Simulation summary

With r2SCAN+U, we obtain for CoBi3O7 (No. 40) (temp. 300 K) a phonon thermal conductivity (κph) of 2.1 W/m-K, a κL (isotopically pure) of 2.1 W/m-K, a lattice thermal conductivity at a grain size of 100 nm of 1.7 W/m-K, a lattice thermal diffusivity (D_lat) of 0.84 mm²/s, a volumetric heat capacity at constant volume of 2.56 MJ/(m³ K) and a heat-capacity-weighted anharmonic linewidth-to-frequency ratio in percent of 3.5.
With r2SCAN+rVV10, we obtain for ZrGeTe4 (No. 36) a phonon free energy at 50 K of 22 meV atom⁻¹, a phonon free energy at 100 K of 16 meV atom⁻¹, a phonon free energy at 200 K of -10 meV atom⁻¹, a phonon free energy at 298 K of -48 meV atom⁻¹, a phonon free energy at 600 K of -206 meV atom⁻¹ and a phonon free energy at 1000 K of -477 meV atom⁻¹.
With DFT-r2SCAN, we obtain for Sr4Sn4O11 (P1) (remark: signs depend on the cell's orientation) a piezoelectric coefficient e31 of 0.29 C/m², a piezoelectric coefficient e32 of -0.16 C/m², a piezoelectric coefficient e33 of 0.55 C/m², a piezoelectric coefficient e34 of 0.07 C/m², a piezoelectric coefficient e35 of 0.06 C/m² and a piezoelectric coefficient e36 of -0.68 C/m².
With r2SCAN with spin–orbit coupling, we obtain for holes in Y3InO6 (R-3) a thermoelectric power (TEP) at 900 K with doping of 1e+18 per cubic centimetre of 828 uV/K, a thermoelectric power (TEP) at 900 K with doping of 1e+19 per cubic centimetre of 630 uV/K, a thermoelectric power (TEP) at 900 K with doping of 1e+20 per cubic centimetre of 431 uV/K and a thermoelectric power (TEP) at 900 K with doping of 1e+21 per cubic centimetre of 232 uV/K.
Calculations on SrCa3Sn4O12 (Pm) with DFT-r2SCAN yield a maximum Pockels coefficient r_max of 0.29 pm/V, a (n³r)_max of 2.27 pm/V and a maximum n³r/ε with ε along the applied field of 0.16 pm/V.
With DFT-r2SCAN, we obtain for wakefieldite (yttrium orthovanadate) (temp. 600 K) a median phonon MFP for thermal transport of 10 nm, a median speed of heat-carrying phonons of 3.4 km/s and a median lifetime of heat-carrying phonons of 2.6 ps.
Calculations on L11 CuPt (No. 166) (temp. 300 K) with DFT-r2SCAN yield a frequency ω at which the normalized cumulative κL reaches 50% of 75 cm-1 and a frequency ω at which the normalized cumulative κL reaches 90% of 141 cm-1.
With DFT-r2SCAN, we obtain for YScSi2O7 (C2) a calculated energy band gap of 5.3 eV.